{"formula": "rhombohedral HfVZn2", "sg": "R3m, No. 160", "case": "no spin", "xc": "DFT-r2SCAN", "cell volume per atom [Å3/atom]": 15.3}
{"formula": "trigonal TaB6", "sg": "P3m1, No. 156", "case": "no spin", "xc": "DFT-r2SCAN", "cell volume per atom [Å3/atom]": 8.6}
{"formula": "hexagonal Zn3Sc2N4", "sg": "P6_3/mmc, No. 194", "xc": "DFT-r2SCAN", "cell volume per atom [Å3/atom]": 11.4}
{"formula": "triclinic Cu7Ge8Sb5S24", "sg": "P1, No. 1", "xc": "optB86b-vdW", "cell volume per atom [Å3/atom]": 23.0}
{"formula": "Cu3SF", "sg": "P21", "xc": "r2SCAN+rVV10", "cell volume per atom [Å3/atom]": 13.5}
{"formula": "Au2RuMoO6", "sg": "Cmmm", "xc": "DFT-r2SCAN", "cell volume per atom [Å3/atom]": 12.0}
{"formula": "Sr3AlWN5", "sg": "P-1", "xc": "DFT-r2SCAN", "cell volume per atom [Å3/atom]": 16.9}
{"formula": "monoclinic Ga2TeF4", "sg": "P2_1, No. 4", "xc": "r2SCAN+rVV10", "cell volume per atom [Å3/atom]": 16.4}
{"formula": "orthorhombic Zn3InAlN4", "sg": "Pbca, No. 61", "xc": "DFT-r2SCAN", "cell volume per atom [Å3/atom]": 12.1}
{"formula": "monoclinic Dy2PdGeO6", "sg": "C2/c, No. 15", "xc": "DFT-r2SCAN", "cell volume per atom [Å3/atom]": 12.9}
{"formula": "tetragonal Lu2RuO5", "sg": "P4_2/m, No. 84", "xc": "DFT-r2SCAN", "cell volume per atom [Å3/atom]": 12.5}
{"formula": "monoclinic ZnSbCl7", "sg": "C2, No. 5", "xc": "r2SCAN+rVV10", "cell volume per atom [Å3/atom]": 26.1}